Crystal; Symmetry; Case; Theory; Total magnetic moment per atom [μ_B/atom]
VSSe; -; 2D sheet; r²SCAN; 0.33
orthorhombic Ba2V2O7 (barium pyrovanadate); No. 63; -; PBE+U; 0.00